Calculated properties

gaseous ReBr2, name: rhenium dibromide
functional: binary-encounter-Bethe (BEB) theory on G0W0 levels//ωB97X-D3(BJ)
remark: not checked against measurements
total electron-impact ionization cross section at 10 eV: 0.131 Å²
total electron-impact ionization cross section at 12 eV: 1.05 Å²
total electron-impact ionization cross section at 15 eV: 3.76 Å²
total electron-impact ionization cross section at 20 eV: 7.50 Å²
total electron-impact ionization cross section at 30 eV: 11.7 Å²
total electron-impact ionization cross section at 50 eV: 14.4 Å²

gaseous Al(SiMe3)Cl2, name: dichloro(trimethylsilyl)aluminium
functional: binary-encounter-Bethe (BEB) theory on G0W0 levels//ωB97X-D3(BJ)
remark: not checked against measurements
total electron-impact ionization cross section at 10 eV: 0.0611 Å²
total electron-impact ionization cross section at 12 eV: 0.638 Å²
total electron-impact ionization cross section at 15 eV: 3.33 Å²
total electron-impact ionization cross section at 20 eV: 9.17 Å²
total electron-impact ionization cross section at 30 eV: 16.7 Å²
total electron-impact ionization cross section at 50 eV: 22.2 Å²

gaseous CrI3, name: chromium triiodide
functional: binary-encounter-Bethe (BEB) theory on G0W0 levels//ωB97X-D3(BJ)
remark: not checked against measurements
total electron-impact ionization cross section at 10 eV: 0.175 Å²
total electron-impact ionization cross section at 12 eV: 2.17 Å²
total electron-impact ionization cross section at 15 eV: 6.10 Å²
total electron-impact ionization cross section at 20 eV: 10.9 Å²
total electron-impact ionization cross section at 30 eV: 16.5 Å²
total electron-impact ionization cross section at 50 eV: 19.6 Å²

gaseous AsMe2(OiPr), name: isopropoxydimethylarsine
functional: binary-encounter-Bethe (BEB) theory on G0W0 levels//ωB97X-D3(BJ)
remark: not checked against measurements
total electron-impact ionization cross section at 10 eV: 0.232 Å²
total electron-impact ionization cross section at 12 eV: 0.931 Å²
total electron-impact ionization cross section at 15 eV: 2.93 Å²
total electron-impact ionization cross section at 20 eV: 7.76 Å²
total electron-impact ionization cross section at 30 eV: 14.7 Å²
total electron-impact ionization cross section at 50 eV: 20.1 Å²

gaseous Ge(SH)4, name: tetrakis(sulfanyl)germane
functional: binary-encounter-Bethe (BEB) theory on G0W0 levels//ωB97X-D3(BJ)
remark: not checked against measurements
total electron-impact ionization cross section at 10 eV: 0.0563 Å²
total electron-impact ionization cross section at 12 eV: 1.42 Å²
total electron-impact ionization cross section at 15 eV: 4.52 Å²
total electron-impact ionization cross section at 20 eV: 9.66 Å²
total electron-impact ionization cross section at 30 eV: 16.0 Å²
total electron-impact ionization cross section at 50 eV: 20.1 Å²

gaseous Ti(SMe)4, name: tetrakis(methanethiolato)titanium
functional: binary-encounter-Bethe (BEB) theory on G0W0 levels//ωB97X-D3(BJ)
remark: not checked against measurements
total electron-impact ionization cross section at 10 eV: 0.686 Å²
total electron-impact ionization cross section at 12 eV: 3.28 Å²
total electron-impact ionization cross section at 15 eV: 7.65 Å²
total electron-impact ionization cross section at 20 eV: 15.5 Å²
total electron-impact ionization cross section at 30 eV: 25.7 Å²
total electron-impact ionization cross section at 50 eV: 32.8 Å²

gaseous HfPhCl3, name: trichloro(phenyl)hafnium
functional: binary-encounter-Bethe (BEB) theory on G0W0 levels//ωB97X-D3(BJ)
remark: not checked against measurements
total electron-impact ionization cross section at 10 eV: 0.142 Å²
total electron-impact ionization cross section at 12 eV: 0.974 Å²
total electron-impact ionization cross section at 15 eV: 4.47 Å²
total electron-impact ionization cross section at 20 eV: 11.1 Å²
total electron-impact ionization cross section at 30 eV: 20.0 Å²
total electron-impact ionization cross section at 50 eV: 26.9 Å²

gaseous SnMeI, name: iodo(methyl)tin
functional: binary-encounter-Bethe (BEB) theory on G0W0 levels//ωB97X-D3(BJ)
remark: not checked against measurements
total electron-impact ionization cross section at 10 eV: 0.544 Å²
total electron-impact ionization cross section at 12 eV: 2.21 Å²
total electron-impact ionization cross section at 15 eV: 4.60 Å²
total electron-impact ionization cross section at 20 eV: 8.10 Å²
total electron-impact ionization cross section at 30 eV: 12.0 Å²
total electron-impact ionization cross section at 50 eV: 13.9 Å²

gaseous Y(NH2)(OEt)2, name: amidodiethoxoyttrium
functional: binary-encounter-Bethe (BEB) theory on G0W0 levels//ωB97X-D3(BJ)
remark: not checked against measurements
total electron-impact ionization cross section at 10 eV: 0.253 Å²
total electron-impact ionization cross section at 12 eV: 1.41 Å²
total electron-impact ionization cross section at 15 eV: 3.86 Å²
total electron-impact ionization cross section at 20 eV: 8.96 Å²
total electron-impact ionization cross section at 30 eV: 16.1 Å²
total electron-impact ionization cross section at 50 eV: 22.2 Å²

gaseous TaCl4(SMe), name: tetrachloro(methanethiolato)tantalum
functional: binary-encounter-Bethe (BEB) theory on G0W0 levels//ωB97X-D3(BJ)
remark: not checked against measurements
total electron-impact ionization cross section at 10 eV: 0.000622 Å²
total electron-impact ionization cross section at 12 eV: 0.674 Å²
total electron-impact ionization cross section at 15 eV: 3.86 Å²
total electron-impact ionization cross section at 20 eV: 10.2 Å²
total electron-impact ionization cross section at 30 eV: 18.3 Å²
total electron-impact ionization cross section at 50 eV: 24.3 Å²

gaseous CH2I2, name: diiodomethane
functional: binary-encounter-Bethe (BEB) theory on G0W0 levels//ωB97X-D3(BJ)
remark: not checked against measurements
total electron-impact ionization cross section at 10 eV: 0.135 Å²
total electron-impact ionization cross section at 12 eV: 1.72 Å²
total electron-impact ionization cross section at 15 eV: 4.17 Å²
total electron-impact ionization cross section at 20 eV: 7.57 Å²
total electron-impact ionization cross section at 30 eV: 11.6 Å²
total electron-impact ionization cross section at 50 eV: 13.8 Å²

gaseous Ga(iPr)3, name: triisopropylgallium
functional: binary-encounter-Bethe (BEB) theory on G0W0 levels//ωB97X-D3(BJ)
remark: not checked against measurements
total electron-impact ionization cross section at 10 eV: 0.475 Å²
total electron-impact ionization cross section at 12 eV: 1.19 Å²
total electron-impact ionization cross section at 15 eV: 4.43 Å²
total electron-impact ionization cross section at 20 eV: 11.5 Å²
total electron-impact ionization cross section at 30 eV: 21.5 Å²
total electron-impact ionization cross section at 50 eV: 29.2 Å²

gaseous SbHMe2, name: hydridodimethylantimony
functional: binary-encounter-Bethe (BEB) theory on G0W0 levels//ωB97X-D3(BJ)
remark: not checked against measurements
total electron-impact ionization cross section at 10 eV: 0.296 Å²
total electron-impact ionization cross section at 12 eV: 1.05 Å²
total electron-impact ionization cross section at 15 eV: 2.59 Å²
total electron-impact ionization cross section at 20 eV: 5.57 Å²
total electron-impact ionization cross section at 30 eV: 9.36 Å²
total electron-impact ionization cross section at 50 eV: 11.8 Å²

gaseous GeMe3(NH2), name: aminotrimethylgermane
functional: binary-encounter-Bethe (BEB) theory on G0W0 levels//ωB97X-D3(BJ)
remark: not checked against measurements
total electron-impact ionization cross section at 10 eV: 0.0889 Å²
total electron-impact ionization cross section at 12 eV: 0.655 Å²
total electron-impact ionization cross section at 15 eV: 2.28 Å²
total electron-impact ionization cross section at 20 eV: 6.15 Å²
total electron-impact ionization cross section at 30 eV: 11.5 Å²
total electron-impact ionization cross section at 50 eV: 15.6 Å²

gaseous HfCl3(hmds), name: (bis(trimethylsilyl)amido)trichlorohafnium
functional: binary-encounter-Bethe (BEB) theory on G0W0 levels//ωB97X-D3(BJ)
remark: not checked against measurements
total electron-impact ionization cross section at 10 eV: 0.0309 Å²
total electron-impact ionization cross section at 12 eV: 0.766 Å²
total electron-impact ionization cross section at 15 eV: 5.52 Å²
total electron-impact ionization cross section at 20 eV: 15.9 Å²
total electron-impact ionization cross section at 30 eV: 29.8 Å²
total electron-impact ionization cross section at 50 eV: 40.2 Å²

gaseous AlMe3(NMe3), name: trimethyl(trimethylamine)aluminium
functional: binary-encounter-Bethe (BEB) theory on G0W0 levels//ωB97X-D3(BJ)
remark: not checked against measurements
total electron-impact ionization cross section at 10 eV: 0.294 Å²
total electron-impact ionization cross section at 12 eV: 1.17 Å²
total electron-impact ionization cross section at 15 eV: 3.79 Å²
total electron-impact ionization cross section at 20 eV: 9.50 Å²
total electron-impact ionization cross section at 30 eV: 17.7 Å²
total electron-impact ionization cross section at 50 eV: 23.9 Å²